DFT results

compound; space group; functional; result
Al4Ir3Pt; P2/m; DFT-PBEsol; formation energy -0.8 eV atom⁻¹
AlSnTi4; P-6m2; vdW-DF3-opt1; cell volume per atom 17 A^3/atom